First-principles data

| crystal | symmetry | case | method | remark | result |
|---|---|---|---|---|---|
| HfTiN | No. 156 | nitrogen-site sulfur, substituted fraction x = 1/9 | r²SCAN | - | density of states within about 0.4 eV of the Fermi level 0.618 states/eV per atom |
| ZrTi<sub>2</sub>Pd<sub>3</sub>GeSi<sub>2</sub> | No. 8 | - | HSE | doubtful: it includes the strain energy of another functional's geometry | energy of mixing from Ti3Pd3GeSi2 and Zr3Pd3GeSi2 in the Imm2 structure 12.14 meV/atom |
| KVCl<sub>6</sub> | No. 216 | vanadium-site molybdenum, substituted fraction x = 1/4 | HSE | - | net spin moment of the cell 1 μB; largest spin moment on one atom 0.667 μB |
| Zr3CuAl3Ge2 | P-62m | neutral Al-on-Ge antisite, 27-atom cell, from the pure elements | HSE | doubtful: it includes the strain energy of another functional's geometry | formation energy 0.60 eV |
| BaSrLaFeO<sub>6</sub> | No. 216 | - | PBEsol+SOC | not the ground state | largest spin moment on one atom 2.393 μB; largest orbital moment on one atom, in size 0.006 μB |
| Cu<sub>6</sub>Al(11-20) | No. 166 | 3.9 Å thick film | HISS | doubtful | work function 4.49 eV |
| ScPtNiSn | No. 216 | scandium-site zirconium, substituted fraction x = 1/8 | r²SCAN | doubtful: it includes the strain energy of another functional's geometry | substitution energy 0.35 eV |
| RaIn<sub>2</sub>P<sub>2</sub> | No. 194 | neutral indium monovacancy, 30-atom host supercell | r²SCAN | - | mean outward shift of the defect site's first shell of neighbours 0.079 Å; largest shift of a host atom 0.241 Å |
| MgNi2In | P4/mmm | - | r2SCAN+rVV10 | - | density of states within about 0.4 eV of the Fermi level 0.539 states/eV per atom |
| KB<sub>2</sub>TaO<sub>6</sub> | No. 31 | oxygen-site nitrogen (site 2 of 4), substituted fraction x = 1/24 | r²SCAN | - | lattice constant a 7.404 Å; lattice constant b 3.889 Å; lattice constant c 9.256 Å; mean distance from the doped site to its 2 nearest neighbours 2.043 Å; change in volume per atom -1.180 % |
| Sr2CuO2Cl2 | I4/mmm | S substituting for Cl, 1 in 10 | PET-OMAD-S (machine-learned potential) | - | substitution energy 2.20 eV |
| Mn<sub>2</sub>YPN | Cmcm, no. 63 | point defect La<sub>Y</sub>, on 1 of 6 sublattice sites | GGA-PBEsol | doubtful: the cells may be in different spin or electronic states, so their differences needn't come from the stated change | spin polarisation near the Fermi level -4.18 %; net spin moment of the cell 2.156 μB; largest spin moment on one atom 0.972 μB |
| CaNi<sub>3</sub>Al<sub>2</sub> | No. 191 | neutral nickel monovacancy, 36-atom host supercell | r²SCAN | - | mean outward shift of the defect site's first shell of neighbours 0.038 Å; largest shift of a host atom 0.161 Å |
| ordered Al<sub>0.2</sub>In<sub>0.8</sub>As<sub>0.4</sub>Sb<sub>0.6</sub> | No. 8 | - | PET-MAD-S 1.6+D3(BJ) (machine-learned potential) | - | bulk modulus 51 GPa |
| hP12-WB<sub>2</sub> | No. 194 | boron-site sulfur (site 3 of 3), substituted fraction x = 1/32 | r²SCAN | - | lattice constant a 3.026 Å; lattice constant c 14.02 Å; mean distance from the doped site to its 3 nearest neighbours 2.067 Å; change in volume per atom 1.394 % |
| ordered Ta<sub>0.5</sub>Nb<sub>2.5</sub>Se<sub>12</sub>I | No. 66 | - | PET-OMat-S (machine-learned potential) | - | volume 29.4 Å³ per atom |